Computed values

At the r2SCAN+SOC level, TlAg3HfTe4 (thallium silver hafnium telluride) (P-43m) shows a SO split-off energy of 0.26 eV, a spin splitting of the valence band of 4 meV, a SOC-induced conduction-band spin splitting of 110 meV and a spin-splitting strength α in the conduction band of 0.72 eV Å. At the r2SCAN+rVV10 level, KInBr3 (potassium indium bromide) (P-3) shows an electron DOS effective mass of 0.92 m0, an effective density of states for electrons at T = 300 K of 2.2e+19 cm⁻³, an E_CB2 − E_CB1 of 0.60 eV, an effective mass of holes of 3.0 m0, a DOS effective mass m*_DOS (holes) of 3.2 m0 and an effective density of states at the valence band edge at 300 K of 1.4e+20 cm⁻³. According to r2SCAN+rVV10, AgCdInSe3 (Cm) has a stiffness matrix element C11 of 80.2 GPa, a stiffness matrix element C12 of 38.8 GPa, a stiffness matrix element C13 of 44.3 GPa, a stiffness matrix element C22 of 74.4 GPa, a stiffness matrix element C23 of 44.9 GPa and a stiffness matrix element C33 of 70.6 GPa. At the r2SCAN meta-GGA level, Rb2Zn(SO4)2·6H2O (P21/c) shows a NN H–O separation of 0.98 Å, a NN S–O separation of 1.48 Å, a NN Zn–O separation of 2.04 Å and a NN Rb–O separation of 2.87 Å. According to r2SCAN meta-GGA, the La-Co-In compound La3CoIn (P63/mmc) has an average Bader charge of La of 0.97 e, an average Bader charge of Co of -1.18 e and an average Bader charge of In of -1.71 e. According to r2SCAN+U+rVV10, KCdMnCl6 (potassium cadmium manganese chloride) (C2/c) has a fully spin-polarised energy range at the top of the valence band of 0.49 eV and an opposite-spin conduction band edge above the CBM of 2.55 eV. At the r2SCAN+rVV10 level, Cs3Y3ZrSe8 (cesium yttrium zirconium selenide) (R-3m) shows an E_form of -1.95 eV per atom. At the r2SCAN meta-GGA level, the Pd-Zn-In compound PdZn11In (C2/m) shows an interband ε_2 at 0.5 eV of 143, an interband ε_2 at 0.75 eV of 94, an interband ε_2 at 1 eV of 64, an interband ε_2 at 1.25 eV of 51, an interband ε_2 at 1.5 eV of 37 and an interband ε_2 at 2 eV of 27. According to r2SCAN+U+rVV10, AsCu3F12Tl2 (R-3m) has a J_s of 0.083 T and a DOS spin polarization at E_F of -100 %. At the r2SCAN meta-GGA level, the Y-Pd-Pt-Al compound YPdPtAl (P-6m2) shows an E_form of -1.13 eV per atom. At the r2SCAN meta-GGA level, TlRhMo2O8 (P-3m1) shows an energy spacing of the two uppermost valence bands of 0.09 eV. According to HSE06 hybrid DFT, TiNb3S6 (P6322) has an effective mass of electrons of 0.89 m0. At the r2SCAN+rVV10 level, C24H37AuCl4O10 (P-1) shows a cell volume per atom of 9.2 Å^3/atom. According to r2SCAN meta-GGA, Sr3In2Ga2 (C2/m) has a N(E_F) of 0.36 per eV per atom. According to r2SCAN meta-GGA, TiSi2 (titanium silicide) (Pnma) has a C_abs/V of a small sphere in water (400–700 nm) of 10 μm²/μm³ and a C_abs/V of a small sphere in water (700–1350 nm) of 3.6 μm²/μm³. According to r2SCAN meta-GGA, the Sc-Zn-Ga compound ScZnGa (P63mc) has a cell volume per atom of 17.4 Å^3/atom.